First-principles data

Compound, Case, Method, Remark, Electric quadrupole coupling constant C_Q of the O-17 nucleus [MHz]
amorphous InGaZnO4 of low density (4.75 g/cm³), "O atom (bonded to 2 In, 1 Ga and 1 Zn; to 1 In, 1 Ga and 2 Zn without the defect; 1.80 Å from the defect) at an O vacancy (charge 0; the missing O was bonded to 3 In and 1 Ga; nearest metals In at 2.0 Å, Ga at 2.0 Å, In at 2.2 Å, In at 2.5 Å and Zn at 3.5 Å)", LAK on r²SCAN geometries, such values missed their lab check; a learned potential made the glass, -1.81